Calculated properties

1. PbSnTe$_3$ [Pnma]: r2SCAN+rVV10 density 7.01 g/cm³, energy above competing phases 46 meV/atom, cohesive energy 3.08 eV/atom, states at Fermi level 0.13 per eV per atom
2. AlB2-type ThSi$_2$: r2SCAN+rVV10 density 7.87 g/cm³, energy above competing phases -39 meV/atom, cohesive energy 5.98 eV/atom, states at Fermi level 0.43 per eV per atom; vs lab value: density = 7.828 g/cm³ (hexagonal, X-ray)
3. Li2Pt3 [P4332]: r2SCAN net moment 0.00 μB/atom
4. SrHgS$_2$ [R-3m]: r2SCAN volume 33.9 Å³/atom
5. α-Ca$_3$N$_2$, neutral nitrogen vacancy (V$_{\mathrm{N}}$), in the nitrogen-rich limit: r2SCAN defect formation energy 2.62 eV
6. Ti$_2$BN [Pmmm]: revTPSS energy of formation -1.40 eV/atom
7. Lu$_{15}$AgTi$_{16}$O$_{56}$ [C2/m]: r2SCAN density 7.26 g/cm³, energy above competing phases 31 meV/atom, cohesive energy 6.91 eV/atom
8. VWO5 [P212121], element: Li: the filling of voids (a learned potential's choice of filling) Li atoms taken up per formula unit 1
9. Er$_2$Mg$_2$Ru [I4/mmm]: r2SCAN (remark: 4f moments left out) net moment 0.00 μB/atom
10. paraelectric LiNbO$_3$(11-26) surface [R-3c]: r2SCAN (remark: a learned potential puts a cut that couldn't be used 0.10 J/m² lower; the crystal distorts in a learned potential) semilocal electron affinity 4.49 eV, semilocal ionisation energy 7.47 eV; vs lab value: LiNbO3 (R3c): electron affinity = 1.5 eV
11. Mg$_{23}$ZnSb$_4$As$_4$N$_8$ [P4/mmm]: HSE06 with spin-orbit coupling where it matters, at 300 K density-of-states mass of the holes in HSE06 0.52 mₑ
12. Al$_3$H$_4$F$_5$(10-2) surface [C2/c]: r2SCAN surface energy 0.77 J/m2
13. Hf16O31Te [P1]: r2SCAN density 10.10 g/cm³, cohesive energy 7.60 eV/atom
14. wollastonite (CaSiO$_3$) [P-1]: HSE06 calculated band gap 6.66 eV
15. Ni$_2$FeTe$_4$ [C2/m]: r2SCAN energy of formation -0.13 eV/atom
16. KLa$_2$Te$_3$ [P-3m1]: r2SCAN density 5.18 g/cm³, energy above competing phases 9 meV/atom, cohesive energy 4.37 eV/atom, states at Fermi level 0.35 per eV per atom